{"compound": "triclinic KBr3 (potassium bromide)", "space_group": "#2", "system": "(001) facet, 21.0 Å film", "method": "r2SCAN meta-GGA", "ionization potential (IP) [eV]": 6.45}
{"compound": "tetragonal FrLiMgTe2 (francium lithium magnesium telluride)", "space_group": "#119", "system": "neutral Li monovacancy, 25-atom cell", "method": "DFT (PBEsol)", "remark": "doubtful: the moment doesn't fit the electron count, so bands are partly filled on this k-mesh", "total spin moment ms of the cell [μ_B]": 0.809, "maximum site-projected spin moment [μ_B]": 0.073}